r2SCAN meta-GGA predicts that interstitial chlorine (Clᵢ) diffusion in bulk 2H-WSe₂ (charge state -1) (remark: r2SCAN's barrier changed by -0.29 eV from the smaller supercell to the larger, so it may not be converged in the cell's size) has a (0 0 1) in-plane migration barrier of 1.62 eV.

r2SCAN meta-GGA predicts that the germanium–vacancy pair moving on the silicon sublattice in 4H-SiC (charge state 0, unpaired electrons: 2) has a barrier to migration along, but not necessarily only along, [2 1 0] of 4.68 eV.